Simulation summary

Calculations on Sn7C (space group P-4m2) with hybrid DFT (HSE06) yield a calculated electronic band gap of 0.0 eV.

Calculations on HfTaTe2Se2 (space group P2/m) with HSE06+D3(BJ) yield a calculated electronic band gap of 0.0 eV.

Calculations on ordered Ge0.5Si0.5O2 (space group Pmmm) with GW (G0W0@r²SCAN) yield a calculated width of the largest electronic gap close to E_F of 6.028 eV and a calculated E_LUMO − E_HOMO of 6.028 eV.

With B3PW91, we obtain for coesite (SiO2) (space group C2/c) a calculated width of the largest electronic gap close to E_F of 7.972 eV and a calculated E_LUMO − E_HOMO of 7.972 eV. In the lab, SiO2 (phase not stated) shows a band gap of 9.0 eV (indirect).

Calculations on a (101)-oriented ScV2Ga4 surface (space group I4/mmm) (slab thickness = 4.0 Å) with DFT (PBEsol) yield a work function of 4.6 eV.

Calculations on As substituting for Se (site 3 of 4) in InGa3Se4 (space group Imm2) (1 in 16) with HSE06+D3(BJ) yield a calculated width of the largest electronic gap close to E_F of 1.064 eV and a calculated E_LUMO − E_HOMO of 0.000 eV.

Calculations on a (11-20)-oriented Mn3Fe2Co2 surface (space group R3m) (slab thickness = 6.0 Å) with DFT (r2SCAN) (remark: doubtful: it includes the strain energy of another functional's geometry) yield a surface energy γ of 1.3 J/m2.

With DFT (r2SCAN), we obtain for gold incorporated on the silicon sublattice in A15 Nb3Si (space group Pm-3n) (1 out of 8) a DOS within ~0.4 eV of E_F of 0.971 states/eV per atom.

With DFT (PBEsol), we obtain for Al substituting for Sn (site 1 of 3) in Ba2AgIn3Sn4 (space group C222) (1 in 12) a lattice parameter a of 7.134 Å, a cell length b of 7.114 Å, a c-axis lattice parameter of 11.39 Å, a mean dopant–neighbour distance over the 4 closest atoms of 2.794 Å and a volume change per atom of -1.432 %.

With rVV10, we obtain for a (010)-oriented PuNiC2 surface (space group Amm2) (slab thickness = 6.8 Å) a work function of 3.9 eV.

Calculations on a (110)-oriented La2YNi surface (space group Pnma) (slab thickness = 8.6 Å) with hybrid DFT (HSE06) (remark: doubtful: it includes the strain energy of another functional's geometry) yield a surface energy γ of 0.9 J/m2.

Calculations on a neutral nitrogen self-interstitial in VW3CN3 (space group P3m1) (32-atom cell, μ_i = μ_i(pure element)) with r²SCAN+SOC yield a formation enthalpy of 3.5 eV.

With DFT (r2SCAN), we obtain for the neutral germanium vacancy (next to 2 Ni and 7 Pt) in Pt5NiGe3 (space group Cm) (periodic cell with 27 atoms) an avg. 1NN radial relaxation around the defect (+ outward, − inward) of -0.133 Å and a maximum atomic displacement in the host lattice of 0.308 Å.

With DFT (r2SCAN), we obtain for Nb5TiC6 (space group C2/m) a formation energy from the elements of -0.8 eV per atom.

With hybrid DFT (HSE06), we obtain for RuIr3O8 (space group R-3) a DOS within ~0.4 eV of E_F of 0.491 states/eV per atom.

With MACE-MPA-0 (machine-learned potential), we obtain for BaZnTiSe4 (space group P4/nbm) a formation energy from the elements of -1.3 eV per atom.